According to r2SCAN, MgZnAl in P-62m has an elastic modulus c11 of 106 GPa, an elastic modulus c12 of 58.0 GPa, an elastic modulus c13 of 45.6 GPa, an elastic modulus c33 of 104 GPa and an elastic modulus c44 of 38.7 GPa. According to r2SCAN+rVV10, LiHgPaCl6 in P-31c has an atomic volume of 33.8 Å^3/atom. At the r2SCAN+U level, triclinic CaFeLa2O6 in P-1 shows a dNN(Fe–O) of 1.88 Å, a dNN(Ca–O) of 2.24 Å and a dNN(La–O) of 2.39 Å. At the r2SCAN+rVV10 shifted to the HSE06 gap level, monoclinic C13H15NO4S in P21 shows a 589 nm index of refraction with vibration direction nearly normal to (001) of 1.73, a RI at 589 nm (along b) of 1.74 and a refractive index at 589 nm in a direction 5° from the a axis of 1.84. At the r2SCAN+U level, cubic FrLiMoO4 in F-43m shows a dNN(Mo–O) of 1.76 Å, a dNN(Li–O) of 1.89 Å and a dNN(Fr–O) of 3.51 Å. At the r2SCAN level, Heusler LuCu2In in Fm-3m shows a dNN(Cu–In) of 2.81 Å and a dNN(Lu–Cu) of 2.81 Å. At the r2SCAN+rVV10 level, rhombohedral Cl7CsIn2Mg2 in R32 shows an average QTAIM atomic volume of Cs of 39.8 Å^3, an average QTAIM atomic volume of Mg of 6.0 Å^3, an average QTAIM atomic volume of In of 40.7 Å^3 and an average QTAIM atomic volume of Cl of 37.8 Å^3. At the r2SCAN+U level, monoclinic Co3F12ScTl2 in C2/m shows a degree of transport spin polarisation of -43 %.